Calculated properties

r2SCAN+rVV10 gives one Ne atom in a-SiO$_{2}$ after densification (at one cell's lowest site, centred 3.02 Å from the nearest atom of the undisturbed glass, closest contacts Ne to O 3.03 Å and Ne to O 3.03 Å) (remark: not checked against measurements; the glass is a bond-switching model) a gas insertion energy E$_{ins}$ (w.r.t. the free gas, negative for binding) of -0.17 eV and a ZPE correction to E$_{sol}$ of 0.01 eV.

PBEsol on rescaled r2SCAN geometries predicts that S trapped at a vacancy of Sc in Al$_{3}$Sc (Pm-3m) (S next to 4 Al and 1 Sc, including the vacancy's formation, S taken from H2S with release of H2, removed Sc referred to the pure element) (remark: not checked against measurements) has a solution energy without ZPE correction of 2.72 eV and an energy of dissolution (r2SCAN ZPVE included) of 2.63 eV.

RPBE on r2SCAN geometries predicts that Mn on Ti's site in TiSi2 (Fddd) (rich limits set by the pure elements or spontaneous vacancies, ignoring other compounds) (remark: not checked against measurements) has a defect formation energy of dissolved Mn, Ti-rich chemical potentials, bulk Mn reference of 1.08 eV and a defect formation energy of dissolved Mn, Si-rich chemical potentials, bulk Mn reference of -0.47 eV.